Calculated properties

HSE06 on r2SCAN geometries run on amorphous phase of InGaZnO4 (3 K/ps quench), Zn atom (bonded to 4 O at 1.97 to 1.99 Å), quenched structure 2, no defects (remark: such values missed their lab check; a learned potential made the glass) finished: quadrupole coupling C_Q of ⁶⁷Zn = -6.5 MHz